a parallel bilayer of MgBr2 in AbC AbC stacking, sites lettered from the bottom, anions in capitals | rev-vdW-DF2 (remark: not checked against measurements) | wavenumber of the rigid-layer shear mode: 15.0 cm⁻¹ | interlayer breathing mode frequency in the rigid-layer approximation: 31.4 cm⁻¹
amorphous multicomponent oxide with In, Ga and Zn cations in a mole ratio of 3:1:1, In atom (neighbours O at 2.15, 2.28, 2.29, 2.29 and 2.35 Å; H at 1.73 Å; nearest metal Ga at 3.16 Å; 1.73 Å from the defect) at interstitial H (charge -1; as H on metal; nearest metals In at 1.7 Å, Ga at 2.4 Å, Ga at 2.9 Å, In at 2.9 Å and In at 3.2 Å) | r2SCAN (remark: not checked against measurements; a learned potential made the glass; usually not the lowest form at this charge; without the cell's charged background, about 0.2 eV higher per unit of positive charge; with the core hole its sign may differ) | initial-state chemical shift of the In 1s binding energy from its mean in the defect-free film: -0.07 eV | initial-state In 1s core-level shift (CLS) from the same atom's binding energy in the pristine structure: -0.53 eV
4H-SiC(0001) with a single hydrogen atom chemisorbed on each first-layer Si atom, etch step (*C)3Si• + ClF3(g) → (*C)3SiF + ClF2(g) (the dangling bond taking F from ClF3), simulation box with 0.98 nm² in-plane area | HSE06-D3(BJ)//r2SCAN+rVV10 with a ωB97M-V cluster correction (remark: r2SCAN+rVV10 missed its lab check on barriers; a state is metallic, and so sensitive to the k-mesh; a structure isn't fully relaxed; its electronic state is in doubt; no saddle was found; on the hexagonally stacked one of this polytype's two terraces; semilocal DFT tends to lower or remove radicals' barriers) | largest forward energy span between any two states of the reaction profile, including desorption: 0.05 eV
amorphous In-Ga-Zn oxide (In:Ga:Zn = 1:1:4), Zn atom (with a share of the trapped electrons; neighbours O at 1.97, 2.09 and 2.11 Å; nearest metal Zn at 2.42 Å; 1.53 Å from the defect) at an O vacancy with one H 4.2 Å away (charge -1; as H on metal; the missing O was bonded to 4 Zn; the metals nearest to the vacant site are Zn at 1.5 Å, Zn at 1.7 Å, In at 2.1 Å, Zn at 2.7 Å and Zn at 3.3 Å) | r2SCAN (remark: a learned potential made the glass; it may ionize in a larger cell; metals trap two of the electrons, and in HSE06 such forms are almost never as stable as charge +1) | increase in s-electron count within the atomic sphere relative to the same atom without the defect: 0.08
monoclinic hafnia, In_Hf-S_O pair, charge 0, spin 1/2, on the O site with 3 Hf at a mean 2.08 Å, about C1 symmetry, nucleus: O with 3 Hf at 2.08 to 2.14 Å, 2.99 Å from the atom with the most spin | r2SCAN on HSE06 geometries (remark: this charge is never the stable one) | ¹⁷O nuclear quadrupole coupling e²Qq/h: 1.65 MHz | net spin within the atom's Voronoi cell: 0.030 electrons
Hf at one Si site 2.7 Å deep in the Si-terminated hexagonal MoSi₂(101̄1) slab | BEEF-vdW on rescaled rev-vdW-DF2 geometries (remark: the same calculation in rev-vdW-DF2 missed its lab check on pure metals) | E_sub (Hf replacing Si, solid Hf and Si as references): 1.03 eV | energy change on moving the impurity to this site from an equivalent site 4.5 Å below the surface: -0.43 eV
Tl-substituted 4H-SiC (P63mc, 2.78% of C atoms replaced, dopant density 1.3×10²¹ cm⁻³), uncharged dopants in a regular array, each on a hexagonal site next to 4 silicon atoms, r2SCAN lattice as before doping, 3m symmetry at the dopant, SOC ignored | r2SCAN (remark: not checked against measurements; another form is close in energy, and other methods may prefer it) | fraction of the conduction band edge state on thallium: 7.1 % | minority-minus-majority spin splitting of the conduction band minimum (CBM): 0.017 eV
(0001)-oriented hexagonal La₂O₃ with a hydroxylated surface carrying 10.0 OH sites per nm², N atom (in C6H19N3OTa; bonded to 2 C and Ta; accepting an H bond from O; one of 2 alike) of the adsorbed product of the step O-Ta(NMe2)4* + H2O → O-Ta(NMe2)3(OH)* + HNMe2 (earlier: Ta(NMe2)5 binds at O-H and loses NMe2 as HNMe2), surface coverage 0.83 nm⁻² | HSE06 ΔSCF on r2SCAN+rVV10 geometries (remark: its lab check passed, but had no case like this; one of several forms of this termination; the surface is metastable, as it has a lower form; the product may have lower forms; a little less sure, as it converged slowly) | N 1s BE (vs. E_vac of the adsorbate-free surface, one-point calibration to experiment): 401.42 eV
amorphous In-Ga-Zn oxide (In:Ga:Zn = 1:2:1), O atom (bonded to 3 In and 1 Ga at 2.07 to 2.19 Å), defect-free, quenched sample 7 | r2SCAN (remark: such values missed their lab check; a learned potential made the glass) | ¹⁷O quadrupole coupling constant (C_Q): 2.28 MHz | asymmetry parameter η of the electric field gradient tensor: 0.78
amorphous Ga-Zn-O with Ga:Zn = 5:1, Ga atom (with a share of the trapped electrons; neighbours O at 1.85, 1.87 and 1.89 Å; nearest metal Ga at 2.39 Å; 3.36 Å from the defect) at interstitial H (charge -1; as a hydroxyl; nearest metals Ga at 2.3 Å, Ga at 2.5 Å, Ga at 2.6 Å, Zn at 2.7 Å and Ga at 2.9 Å) | LAK ΔSCF on r2SCAN geometries (remark: not checked against measurements; a learned potential made the glass; metals trap two of the electrons; without the cell's charged background, about 0.2 eV higher per unit of positive charge) | ΔEB(Ga 2p) with respect to the pristine-film Ga average: -0.45 eV
otherwise H-covered InN(0001), reaction Ga(CH3)3(g) + NH2* → NH(Ga(CH3)2)* + CH4(g) (exchange with a surface group; the two bonds swap partners) at a surface In atom, H on three top atoms in four, a neighbouring In bears H, 1.30 nm² cell | r2SCAN+rVV10 (remark: other bonds change too; the surface rearranged as it relaxed) | Bader net atomic charge on the reacting N atom, transition state: -1.40 e | Bader net atomic charge on the reacting H atom, transition state: 0.37 e | Bader net atomic charge on the reacting Ga atom, transition state: 1.45 e | Bader net atomic charge on the reacting C atom, transition state: -0.44 e
HF₂⁻ attack on Si(OH)₃-OH in aqueous solution with Si–O bond cleavage, 1 M etchant, 2 more waters treated explicitly, associative channel | ωB97M-V/SMD//B3LYP-D4 (remark: this method missed its lab check) | largest free energy barrier at 25 °C measured from the reactants or any preceding minimum: 41.7 kJ/mol | log10(k_Eyring/s⁻¹) per bond at 25 °C with 1 mol/L etchant: 5.5 | log k2 (Eyring, per bond, k2 in M⁻¹ s⁻¹, 25 °C, infinite dilution): 5.5